[r²SCAN+rVV10] Tl2ThF6 in P-62m: theoretical E_g = 4.1 eV
[r²SCANh] Y4Ta12O35S in Pm: theoretical E_g = 3.1 eV